DFT results

formula & symmetry & case & theory & remark & result & experiment \\
\hline
Fe2CoNi & Cm & (010) surface, 5.0 Å film & DFT (PBE) & - & net magnetization 2.0 μ_B/atom & - \\
NiB & - & (001) film, about 9 Å thick, with Al for the outermost B & revPBE & - & E_vac − EF 4.0 eV & - \\
WRe2S6 & - & sheet & DFT (PBE) & doubtful & density of states within about 0.4 eV of the Fermi energy 0.675 states/eV per atom; DOS spin polarization near EF 17.25 % & - \\
ScBSe3 & I-4m2 & - & PET-MAD-S 1.6 (machine-learned potential) & without LO-TO splitting & maximum zone-center phonon frequency (no LO-TO splitting) 590 cm⁻¹ & - \\
RhCo2 & P3m1 & - & PET-OMat-S (machine-learned potential) & - & stiffness matrix element C44 86.33 GPa; ν_VRH 0.248 & - \\
Ti3MoSi8 & C2 & Mg substituting for Ti (site 2 of 2), 1 in 15 & DFT (PBE) & - & lattice parameter a 7.991 Å; unit-cell edge length b 13.56 Å; unit-cell parameter c 3.555 Å; average distance from the dopant site to its 10 nearest neighbors 2.717 Å; volume change per atom 0.782 % & - \\
Co3Pd & Imm2 & (100) surface, 5.1 Å film & r2SCAN meta-GGA & - & computed bandgap energy 0.0 eV & - \\
ZrTi3SO7 & Cm & - & SevenNet-0+D3(BJ) (machine-learned potential) & - & ΔEf -2.8 eV per atom & - \\
Mo2S3Te & Cm & isolated sheet, 2 layers & r²SCAN+D3(BJ) & doubtful & EA 5.6 eV & - \\
Sn5Si4Ge & R3m & - & DFT (PBEsol) & - & density ρ 4.762 g cm⁻³; average nearest-neighbor distance ⟨dNN⟩ 2.545 Å; lattice parameter a 4.216 Å; unit-cell parameter c 52.91 Å; average distance from Ge to its 4 nearest neighbors 2.499 Å; average distance from Si to its 4 nearest neighbors 2.535 Å & - \\
zinc-blende HgSe & F-43m & (110) surface, 19.9 Å film & r2SCAN meta-GGA & - & ionisation energy 5.5 eV & HgSe (F-43m): ionisation energy 5.8 eV (photoelectric threshold) \\
In4GaAs5 & Imm2 & - & DFT (PBE) & doubtful & isotropic shear modulus μ (Hill approximation) 26.99 GPa; Hill-averaged Young's modulus 68.68 GPa; ν_VRH 0.272; Vickers hardness predicted by an empirical model 4.075 GPa; polycrystalline longitudinal elastic wave velocity vl 4.037 km s⁻¹; transverse acoustic velocity vT in polycrystalline form 2.258 km s⁻¹ & - \\
L12 LaSn3 & Pm-3m & neutral La self-interstitial (La_{i}), 32-atom cell & TPSS & - & density of states within about 0.4 eV of the Fermi energy 0.514 states/eV per atom & - \\
BSb & - & (110) film, about 8 Å thick & DFT (PBE) & - & lattice parameter a 3.734 Å; unit-cell edge length b 5.280 Å; average nearest-neighbor distance ⟨dNN⟩ 2.237 Å; distance between the outermost atomic planes 5.967 Å & - \\
Ga5PAs4 & R3m & (11-20) surface plane, 4.0 Å film & DFT-LDA & - & EA 3.8 eV & - \\
CeHfO4 & C2/c & - & DFT (PBE) & - & computed largest energy gap near the Fermi level 1.788 eV; computed occupied-unoccupied gap 1.788 eV & - \\
W2S3Se & C2/m & sheet, 2 layers & optB88-vdW & - & EA 4.4 eV & - \\
HfNbO4 & P21/c & - & DFT (PBE) & doubtful & density of states within about 0.4 eV of the Fermi energy 0.533 states/eV per atom & - \\
SnSSe & I41md & neutral Se self-interstitial (Se_{i}), 24-atom cell & DFT (PBEsol) & - & maximum change in position of a host atom 0.980 Å & - \\
PdNiGe & P4/nmm & (100) surface plane, 9.1 Å film & DFT (PBE) & - & E_surf 1.5 J m-2 & - \\
Mn3Ge & P63/mmc & (0001) surface, 4.2 Å film & DFT (PBE) & - & density of states within about 0.2 eV of the Fermi energy 1.203 states/eV per atom; DOS spin polarization near EF -4.25 %; largest local spin magnetic moment μ_spin 2.321 μ_B & - \\
AgInPCl & Cm & substitutional Mg on the In site (Mg_{In}), under +4.5% of biaxial strain in the (10-10) plane (on the ordered crystal's own axes), 11.1% Mg & HSE06 hybrid DFT & - & computed largest energy gap near the Fermi level 0.997 eV; computed occupied-unoccupied gap 0.000 eV; largest local spin magnetic moment μ_spin 0.114 μ_B & - \\
TiNbAl6 & C2/m & substitutional Ge on the Al site (Ge_{Al}) (next to 8 Al, 1 Nb and 3 Ti), 1 in 18 & r2SCAN meta-GGA & - & density of states within about 0.4 eV of the Fermi energy 0.255 states/eV per atom & - \\
ReRu3 & P63/mmc & (0001) surface plane, 6.5 Å film & RPBE & - & density of states within about 0.2 eV of the Fermi energy 0.770 states/eV per atom & - \\